## GdThN2 in R-3m
DFT (r2SCAN) results
E_form: -1.75 eV per atom

## tetragonal RbCoO₂ in I4̄2d
DFT (r2SCAN) results
E_form: -1.43 eV per atom